Simulation summary

We ran HSE06 on Co5Fe2Ni in I4/mmm (remark: doubtful: the cells may be in different spin or electronic states, so their differences needn't come from the stated change) and found that its magnetic moment is 2.1 μB per atom. We ran LDA (VWN) on VZnGa2 in I-4m2 (+2.4% uniaxial strain along [001]) and found that its density of states within about 0.2 eV of the Fermi level is 0.475 states/eV per atom and its mean Fermi velocity is 3.745 10⁵ m/s. We ran rVV10 on ordered NbPtSe2.5Te1.5 in P3m1 and found that its volume is 25 Å³ per atom. When AsF3 in P63/mmc is calculated with HSE06, the computed smallest direct gap is 4.951 eV and the median energy of the optical transitions is 8.245 eV. When Ni4Cd3Al in I4/mmm is calculated with vdW-DF-cx, the density of states within about 0.2 eV of the Fermi level is 0.593 states/eV per atom. We ran r2SCAN on LuS2Sc5Se3Si in Cm and found that its density is 5.042 g/cm³, its mean distance to the nearest neighbour is 2.655 Å, its lattice constant a is 6.616 Å, its lattice constant b is 11.46 Å, its lattice constant c is 6.709 Å and its β of the conventional cell is 109.3 °. We ran MACE-MPA-0 (machine-learned potential) on InSb in Cmcm (+3% shear strain between [010] and [100]) and found that its energy relative to the unstrained cell is 1.098 meV/atom and its shear stress is 0.396 GPa. When MgTaRuCu in P4/nmm is calculated with r2SCAN, the density is 9.868 g/cm³ and the mean distance to the nearest neighbour is 2.641 Å. We ran SCAN+rVV10 on SrNi4O8 in R-3m and found that its magnetic moment is 0.1 μB per atom. When AlIrLu in P-62m (-3.6% biaxial strain in the (0001) plane) is calculated with r2SCAN (remark: doubtful), the energy relative to the unstrained cell is 10.55 meV/atom. When Al3FeSc4 in P4/mmm (+1.6% biaxial strain in the (001) plane) is calculated with OFR2, the density of states within about 0.2 eV of the Fermi level is 0.344 states/eV per atom and the mean in-plane stress, positive in tension is 1.675 GPa. When Br3C2N in Cmc21 (at 3 GPa) is calculated with rVV10, the hole mass (harmonic mean over directions) is 1.072 m_e. We ran r2SCAN+rVV10 on C4H5BrClN3 in P-1 (at 0.5 GPa) and found that its electron effective mass is 3.66 electron masses. We ran r2SCAN on CoNi4Sn in C2/m and found that its density of states within about 0.2 eV of the Fermi level is 0.733 states/eV per atom, its spin polarisation near the Fermi level is -46.90 % and its largest spin moment on one atom is 1.780 μB. We ran evGW0@r2SCAN on C3H5N9 in P-1 (+1.5% biaxial strain in the (001) plane) and found that its computed band gap is 6.8 eV. When cristobalite-type GeO2 in P41212 (-2.4% uniaxial strain along [110], other dimensions held) is calculated with evGW0@r2SCAN, the computed smallest direct gap is 6.692 eV. As measured, unstrained GeO2 (rutile, P42/mnm) has a band gap of 4.68 eV.